DFT results

## InRhIrTi [No. 119], -0.5% biaxial strain in the (001) plane
DFT-HSE06 results
mean atomic volume: 15.4 Å3/atom

## ordered GaP₀.₆As₀.₄ [No. 8], at 3 GPa
DFT-r2SCAN results
remark: without LO-TO splitting
ω_max(Γ): 390 cm⁻¹

## Co2N [Pnnm]
HISS results
remark: doubtful: it relaxed to a cell whose proportions differ from the given one's by over 8%; without LO-TO splitting
ω_max(Γ): 635 cm⁻¹

## MgZr4Cu [P4/mmm]
DFT-HSE06 results
lowest Γ-point phonon frequency excluding acoustic modes (imaginary reported as negative): 68.06 cm⁻¹